Computed values

* attack of HF<sub>2</sub>⁻, accompanied by NH<sub>4</sub>⁺, that cleaves the Si–Ge bond of SiH<sub>3</sub>-GeH<sub>3</sub> (a molecular model of SiGe) in water, 1 M pre-complexed etchant, +3 explicit H2O, associative route: r²SCAN-D4/SMD//B3LYP-D4 (remark: this method missed its lab check) relative Gibbs energy of the pre-reactive complex (25 °C, separated reactants as zero) 28.5 kJ/mol, Gibbs free energy of the first transition state (Si-F bond formation and 2 H transfers) relative to the separated reactants at 25 °C 68.5 kJ/mol, ΔG of the first intermediate (adduct) vs. separated reactants at 25 °C 57.4 kJ/mol, relative free energy of the bond-cleaved second intermediate bearing a new group on its center (25 °C, sum of isolated reactants set to zero) 78.6 kJ/mol, Gibbs free energy of TS3 (H transfer) relative to the separated reactants at 25 °C 69.5 kJ/mol, relative free energy of the product complex (PC) at 25 °C, with the sum of the isolated reactants set to zero -48.8 kJ/mol